CuPt-ordered In₂AsSb (No. 160) by DFT-LDA → formation enthalpy -0.13 eV atom⁻¹
Pd3PtHg2Te6 (C2/m) by GGA-PBEsol (remark: doubtful) → formation enthalpy -0.29 eV atom⁻¹